DFT results

Task: estimate the DFT-HSE06 result for the point defect N_{Al} in wurtzite AlN (charge -3, spin 1/2, about C1 symmetry, nucleus: Al with 4 N at 1.81 to 1.90 Å, 2.33 Å from the atom with the most spin).
Answer: ²⁷Al quadrupolar coupling constant -7.31 MHz, electric field gradient asymmetry parameter 0.86, site spin magnetisation (Voronoi-cell integration) 0.006 electrons and Nd↑ − Nd↓ in the atom's PAW sphere 0.003 electrons

Task: estimate the DD-PBE0 on HSE06 geometries result for C on Al's site next to N on O's site in alpha-Al2O3 in R-3c (charge +1, spin 1/2, about C1 symmetry, nucleus: Al with 5 O at 1.76 to 2.06 Å and 1 N at 2.13 Å, 2.13 Å from the atom with the most spin) (remark: this charge is never the stable one).
Answer: ²⁷Al quadrupolar coupling constant -6.55 MHz and site spin magnetisation (Voronoi-cell integration) -0.005 electrons

Task: estimate the DFT-HSE06 result for the point defect Al_{Sn} in rutile SnO₂ (charge 0, spin 1/2, about C2v symmetry, nucleus: Al with 6 O at 1.85 to 2.12 Å, part of the defect, 2.12 Å from the atom with the most spin).
Answer: ²⁷Al quadrupolar coupling constant -3.34 MHz, electric field gradient asymmetry parameter 0.23, site spin magnetisation (Voronoi-cell integration) -0.007 electrons, site-projected net spin of s character (PAW sphere) -0.001 electrons, PAW-sphere p spin population of the atom -0.003 electrons and Nd↑ − Nd↓ in the atom's PAW sphere -0.002 electrons

Q: What does DD-PBE0 on HSE06 geometries give for the point defect Al_{Ti} in anatase TiO₂ in I4₁/amd (charge 0, spin 1/2, about Cs symmetry, nucleus: Al with 6 O at 1.85 to 1.94 Å, part of the defect, 1.94 Å from the atom with the most spin) (remark: a lower, rearranged state exists)?
A: The ²⁷Al quadrupolar coupling constant is 1.19 MHz and the site spin magnetisation (Voronoi-cell integration) is -0.006 electrons.

Task: estimate the DD-PBE0 on HSE06 geometries result for Al on Si's site next to interstitial Cr in diamond cubic Si in Fd-3m (charge 0, spin 5/2, about C3v symmetry, nucleus: Al with 4 Si at 2.36 to 2.49 Å and 1 Cr at 2.51 Å, part of the defect, 2.51 Å from the atom with the most spin).
Answer: ²⁷Al quadrupolar coupling constant -12.0 MHz and site spin magnetisation (Voronoi-cell integration) 0.093 electrons